crystal	system	functional	remark	isotropic ²⁹Si hyperfine coupling a [MHz]	axial ²⁹Si hyperfine coupling b (A∥ = a + 2b) [MHz]
4H-SiC	complex formed by a sulfur substitutional on carbon and the fluorine interstitial, 4H polytype, charge 0, spin 1/2, on the hexagonal site of C, about Cs symmetry, nucleus: Si with 4 C at 1.87 to 1.89 Å, 3.12 Å from the atom with the most spin, mean of 2 alike	DD-PBE0 on HSE06 geometries	probably depends on the cell's size; a mean over unlike nuclei or directions; rough, as it's sensitive to the k-mesh; the isotropic part lacks core polarization	-22.5	-1.40